LiAgTcCl6 in #163 / r²SCAN / formation energy: -1.18 eV atom⁻¹
Ni5CuZn2 in #55 / r²SCAN / formation energy: -0.10 eV atom⁻¹
RbCdHfF7 in #63 / r²SCAN / formation energy: -3.45 eV atom⁻¹
HfZrPt4Zn2 in #123 / r²SCAN / formation energy: -0.96 eV atom⁻¹
Fr2SnSeS2 in #12 / r²SCAN+rVV10 / formation energy: -1.10 eV atom⁻¹
YBi2 in Pnma / r²SCAN+rVV10 / formation energy: -0.68 eV atom⁻¹
Pd8ZnIn2 in #12 / r²SCAN / formation energy: -0.43 eV atom⁻¹
FeGa2SeS3 in #1 / r²SCAN / formation energy: -0.71 eV atom⁻¹